Calculated properties

Calculations on Ba2Bi2O5(100) on a ZrSe3(101) substrate with r2SCAN+rVV10 yield an ideal work of separation of 0.408 J/m2, a shortest distance across the interface of 1.93 Å and an interface dipole of -1.91 eV.

With r2SCAN+rVV10, we obtain for Sr2Sn(001) on a BaSrTi2O6(110) [perovskite (100)] substrate an ideal work of separation of 1.50 J/m2, a shortest distance across the interface of 2.45 Å and an interface dipole of -1.38 eV.